DFT results

## ThZrN2I2 [P4mm]
TASK results
electron effective mass: 2.09 m_e

## InSbSe [Pm], nanosheet, 1 layer
PBEsol+D3 results
electron effective mass: 0.19 m_e

## ordered Sc0.5In0.25Al0.25N [P4/mmm]
r2SCAN meta-GGA results
electron effective mass: 0.35 m_e

## Ca2Ag3AuSi2S8 [P2]
SCAN+rVV10 results
electron effective mass: 0.63 m_e

## tellurium disulfide [C2], nanosheet, 1 layer
HSE06+D3 results
electron effective mass: 0.57 m_e

## ordered Rb2AlIn0.5Ga1.5 [Cm]
r2SCAN meta-GGA results
remark: doubtful: the gap is so narrow that the bands may be inverted
electron effective mass: 0.21 m_e

## Cd2SnPbP4 [I-4]
HSEsol results
electron effective mass: 0.05 m_e

## Pb5MgTeSe3S2 [I4mm]
N12 results
electron effective mass: 0.14 m_e